First-principles data

According to an optimally tuned hybrid (PBE-based, with a spin-orbit correction), InMg2LiTe4 in I-42m has a calculated difference between the minimum direct gap and the fundamental gap with the optimally tuned hybrid functional of 0.00 eV.